r²SCAN gives a sheet of CoCl2 a maximum spin magnetic moment on a single atom of 2.606 μ_B. GGA-PBE gives LiPd<sub>2</sub>Cu in Fm-3m a lattice parameter a of 6.006 Å, a ρ of 8.686 g/cm³, a nearest-neighbor distance averaged over all atoms of 2.601 Å and a min. internuclear distance of 2.601 Å.